According to r2SCAN+rVV10, Si(OEt)4 adsorbed on hydroxylated monoclinic ZrO2(-111), with 4.5 bridging OH per nm² (coverage 0.75 × 10¹⁴ cm⁻², molecular state) (remark: a bond of the surface opens) has a shortest bond from adsorbate O to surface Zr of 2.30 Å, a shortest bond from adsorbate Si to surface O of 1.74 Å, a shortest hydrogen bond (O-H···O, from the surface's H to the acceptor) of 1.96 Å, a largest change in Si-O bond length on adsorption of 0.156 Å and a largest change in C-O bond length on adsorption of 0.022 Å.